| crystal | symmetry | theory | result |
|---|---|---|---|
| Ga₃ZnBa₂ | Cm | r²SCAN | plasma frequency 3.19 eV; rms Fermi velocity 4.46 ×10⁵ m/s; resistivity times mean free path 23.0 ×10⁻¹⁶ Ω m²; lowest plasma frequency 2.96 eV; highest plasma frequency 3.33 eV; resistivity times mean free path along best axis 20.7 ×10⁻¹⁶ Ω m² |
| Sc₂NTe | R3̄m | r²SCAN | plasma frequency 3.41 eV; rms Fermi velocity 3.40 ×10⁵ m/s; resistivity times mean free path 15.8 ×10⁻¹⁶ Ω m²; lowest plasma frequency 1.16 eV; highest plasma frequency 4.09 eV; resistivity times mean free path along best axis 11.0 ×10⁻¹⁶ Ω m² |
| Sr3MnN3 | P63/m | r²SCAN | plasma frequency 1.54 eV; rms Fermi velocity 1.93 ×10⁵ m/s; resistivity times mean free path 43.1 ×10⁻¹⁶ Ω m²; lowest plasma frequency 0.42 eV; highest plasma frequency 2.60 eV; resistivity times mean free path along best axis 15.3 ×10⁻¹⁶ Ω m² |
| Zn₈AuIr₂ | Cmmm | r²SCAN | plasma frequency 4.83 eV; rms Fermi velocity 6.46 ×10⁵ m/s; resistivity times mean free path 14.3 ×10⁻¹⁶ Ω m²; lowest plasma frequency 4.26 eV; highest plasma frequency 5.78 eV; resistivity times mean free path along best axis 9.74 ×10⁻¹⁶ Ω m² |
| Bi₂AuMg₆ | P6̄2m | r²SCAN | plasma frequency 3.17 eV; rms Fermi velocity 7.09 ×10⁵ m/s; resistivity times mean free path 39.3 ×10⁻¹⁶ Ω m²; lowest plasma frequency 2.11 eV; highest plasma frequency 4.61 eV; resistivity times mean free path along best axis 21.6 ×10⁻¹⁶ Ω m² |
| Sr5Pt2 | C2/c | r²SCAN | plasma frequency 2.06 eV; rms Fermi velocity 3.23 ×10⁵ m/s; resistivity times mean free path 39.8 ×10⁻¹⁶ Ω m²; lowest plasma frequency 1.72 eV; highest plasma frequency 2.26 eV; resistivity times mean free path along best axis 33.9 ×10⁻¹⁶ Ω m² |
| Ga₅Rh₂Sr | Immm | r²SCAN | plasma frequency 4.82 eV; rms Fermi velocity 6.28 ×10⁵ m/s; resistivity times mean free path 13.8 ×10⁻¹⁶ Ω m²; lowest plasma frequency 4.25 eV; highest plasma frequency 5.54 eV; resistivity times mean free path along best axis 10.9 ×10⁻¹⁶ Ω m² |
| tau-boride Co₂₁Zr₂B₆ | - | r²SCAN | plasma frequency 2.73 eV; rms Fermi velocity 1.73 ×10⁵ m/s; resistivity times mean free path 16.5 ×10⁻¹⁶ Ω m²; spin polarisation of current 65 % |